Simulation summary

Formula & Symmetry & Functional & Result \\
\hline
C10H5F3N4S & P-1, triclinic & r²SCAN+SOC & spin splitting ΔE_VB 0.00 meV; valence-band spin-splitting coefficient α 0.00 eV Å; conduction-band spin splitting 0.00 meV; coefficient α of the linear-in-k spin splitting in the conduction band 0.00 eV Å \\
Zr2PdPtSn2 & Pm, monoclinic & r²SCAN+SOC & spin splitting ΔE_VB 0.00 meV; conduction-band spin splitting 12 meV; coefficient α of the linear-in-k spin splitting in the conduction band 0.21 eV Å \\
AgCuIn2Sn2S8 & Imm2, orthorhombic & r²SCAN+SOC & spin splitting ΔE_VB 9 meV; conduction-band spin splitting 0.00 meV \\
C4H6O3 & P21/c & r²SCAN+SOC & spin splitting ΔE_VB 0.00 meV; valence-band spin-splitting coefficient α 0.00 eV Å; conduction-band spin splitting 0.00 meV; coefficient α of the linear-in-k spin splitting in the conduction band 0.00 eV Å \\
TlMgInBr6 & P312 & r²SCAN+SOC & spin splitting ΔE_VB 14 meV; conduction-band spin splitting 120 meV \\
barium zirconate & R-3, rhombohedral & r²SCAN+SOC & spin splitting ΔE_VB 0.00 meV; valence-band spin-splitting coefficient α 0.00 eV Å; conduction-band spin splitting 0.00 meV; coefficient α of the linear-in-k spin splitting in the conduction band 0.00 eV Å \\
BaGaB4O8(OH)·H2O & C2/c, monoclinic & r²SCAN+SOC & spin splitting ΔE_VB 0.00 meV; valence-band spin-splitting coefficient α 0.00 eV Å; conduction-band spin splitting 0.00 meV; coefficient α of the linear-in-k spin splitting in the conduction band 0.00 eV Å \\
Ca8As5Cl & I-4 & r²SCAN+SOC & spin splitting ΔE_VB 0.00 meV; conduction-band spin splitting 0.00 meV \\
C14H10ClNO3S & P-1 & r²SCAN+SOC & spin splitting ΔE_VB 0.00 meV; valence-band spin-splitting coefficient α 0.00 eV Å; conduction-band spin splitting 0.00 meV; coefficient α of the linear-in-k spin splitting in the conduction band 0.00 eV Å \\
C9H14Cl2OTi & P21, monoclinic & r²SCAN+SOC & spin splitting ΔE_VB 0.00 meV; conduction-band spin splitting 0.00 meV \\
SrY2S4 & Pnma, orthorhombic & r²SCAN+SOC & spin splitting ΔE_VB 0.00 meV; valence-band spin-splitting coefficient α 0.00 eV Å; conduction-band spin splitting 0.00 meV; coefficient α of the linear-in-k spin splitting in the conduction band 0.00 eV Å \\
LiH4IO6·H2O & P-1, triclinic & r²SCAN+SOC & spin splitting ΔE_VB 0.00 meV; valence-band spin-splitting coefficient α 0.00 eV Å; conduction-band spin splitting 0.00 meV; coefficient α of the linear-in-k spin splitting in the conduction band 0.00 eV Å \\